Simulation summary

Q: What does MGGAC give for triclinic MgSiAsP [P1] (ordered P1 structure with 58% unlike-atom pairs)?
A: The harmonic mean of the directional hole effective masses is 0.403 m_0.

Task: estimate the DFT-PBEsol result for tetragonal Pb4CdS4Te [I4/m] (+1% uniaxial strain parallel to [100]) (remark: doubtful).
Answer: harmonic mean of the directional hole effective masses 0.442 m_0

Q: What does PBEsol+D3 give for trigonal Al6Se5S [P3m1] (under biaxial strain of -3% in the (0001) plane)?
A: The harmonic mean of the directional hole effective masses is 0.704 m_0.

Q: What does DFT-PBEsol give for Cs3NbO4 [Imm2] (+0.75% biaxial strain in the (001) plane) (remark: doubtful)?
A: The harmonic mean of the directional hole effective masses is 6.067 m_0.

Task: estimate the HSE06+D3 result for C2H6Zn [P21/c] (remark: doubtful).
Answer: harmonic mean of the directional hole effective masses 1.864 m_0

Task: estimate the SCAN result for 6H-SiC [P63mc] (sheared by +2.25% between the [1-100] and [11-20] axes).
Answer: harmonic mean of the directional hole effective masses 0.660 m_0 and median photon energy of the optical transitions 8.020 eV
In the lab, unstrained SiC (6H, P63mc) shows a hole mass of 1 m_e.

Q: What does DFT-r2SCAN give for Ag2CuF4 [Cmce] (+1% biaxial strain in the (001) plane, other dimensions held)?
A: The harmonic mean of the directional hole effective masses is 1.776 m_0, the largest on-site spin moment is 0.716 Bohr magnetons, the ΔE vs. the undeformed cell is 0.757 meV per atom and the mean in-plane stress σ∥ (positive = tensile) is 1.334 GPa.

Task: estimate the DFT-PBEsol result for monoclinic PbLaAlS4 [P21/m] (in the unit cell of BaLaAlS4) (remark: doubtful).
Answer: harmonic mean of the directional hole effective masses 0.816 m_0

Q: What does DFT-PBEsol give for tetragonal SrCdCr2O8 [I-4m2] (remark: doubtful)?
A: The harmonic mean of the directional hole effective masses is 5.392 m_0.

Q: What does DFT-r2SCAN give for rhombohedral Pb3Cd2S4Se [R3m]?
A: The harmonic mean of the directional hole effective masses is 0.324 m_0.

Task: estimate the DFT-PBEsol result for orthorhombic Cd3GeS3Te [Amm2] (under biaxial strain of -3% in the (001) plane).
Answer: harmonic mean of the directional hole effective masses 0.509 m_0, ΔE vs. the undeformed cell 7.557 meV per atom and mean in-plane stress σ∥ (positive = tensile) -1.589 GPa

Q: What does TM give for monoclinic Cu4Al2InBS8 [C2] (under biaxial strain of +1% in the (001) plane)?
A: The harmonic mean of the directional hole effective masses is 0.895 m_0.